Compound & Space group & Case & Functional & Remark & Dissolution energy of Pd from bulk Pd (Zr-rich) [eV] & Dissolution energy of Pd from bulk Pd (N-rich) [eV] \\
\hline
NZr & Fm$\bar{3}$m & Pd atom occupying a N lattice site, chemical potentials bounded by the elemental phases or spontaneous vacancy formation, competing compounds not considered & PBEsol on r2SCAN geometries & not checked against measurements & 2.67 & 5.64 \\